Calculated properties

compound  space group  functional  volumetric mass density [g/cm^3]  E_compound − E_competing phases [meV/atom]  cohesive energy [eV/atom]
SrLuCuTe3  Cmcm, orthorhombic  PBE  6.67  -10  3.91